Computed values

r2SCAN+rVV10//rev-vdW-DF2 run on Hf1 Si1(201) surface (No. 62), outer planes as cut: Hf/HfSi/Si/Si at depths of 0.0/0.6/1.2/1.5 Å, axes: 6.9 × 3.8 × 5.2 Å (remark: not checked against measurements) finished: specific surface energy = 2.71 J m-2
r2SCAN run on bare Cu(110), recoil ejection of Cu from the surface, kick 25° from the outward normal at a random open azimuth to the Cu atom, which has 7 Cu-Cu bonds to the surface and is outermost, 0.72 nm² cell at 0 K (remark: this method missed its lab check on differences between elements' cohesive energies) finished: frozen-geometry removal energy E_rem of neutral Cu = 4.24 eV